First-principles data

B1 Ir6 Mg2(100) surface in #225
functional: r²SCAN
work function: 4.04 eV

Co2 Ga9 La1(10-10) surface in #191, non-spin-polarized
functional: r²SCAN
work function: 3.52 eV

Si1 Te4 Y5(310) surface in #87
functional: r2SCAN+rVV10
work function: 3.16 eV

Ni1 Se7 Ta2(100) surface in #12, non-spin-polarized
functional: r2SCAN+rVV10
work function: 5.15 eV

Y12Pd6Al in Im-3, (100) surface
functional: r²SCAN
work function: 3.27 eV

Bi1 Nb1 Ti2(112) surface in #131
functional: r²SCAN
work function: 3.64 eV

δ-AuSn in P63/mmc, (21-30) surface
functional: r²SCAN
work function: 4.38 eV

Ge1 Pt5(011) surface in #12
functional: r²SCAN
work function: 5.29 eV

rock-salt InAs(311) surface
functional: r²SCAN
work function: 4.75 eV
experimental value: InAs (zincblende, F-43m): work function = 4.55 eV

Ac1 Ga1 N1(10-11) surface in #166
functional: r2SCAN+rVV10
work function: 3.55 eV

Au1 Ca1 P1(10-12) surface in #194
functional: GGA-PBEsol
work function: 3.60 eV

Co1 Pd5(151) surface in #65
functional: r²SCAN
work function: 4.84 eV